| formula | space group | system | method | remark | result |
|---|---|---|---|---|---|
| GeNi5Si | P4/mmm | substitutional Zn impurity at the Ge site, substituted fraction x = 1/4 | HSE06 | - | substitution energy 1.08 eV |
| Cu2InS4Tl | I-4 | substitutional Si impurity at the Tl site, substituted fraction x = 1/4 | HSE06 | doubtful: it includes the strain energy of another functional's geometry | substitution energy -0.08 eV |
| LaZnAl | C2/m | (110) surface, 7.9 Å film | PBEsol | - | density of states N(E) averaged over approximately EF ± 0.2 eV 0.865 states/eV per atom |
| V6NiPt3 | Amm2 | - | PET-OMat-S (machine-learned potential) | - | B0 213 GPa |